A neutral Zr-on-Nb antisite defect (Zr(Nb)) (site 2 of 2) in Nb2ZrN3 (R32) (48 atoms per supercell, pure elements as reference) was studied in PBEsol, where its E_f equals -1.06 eV.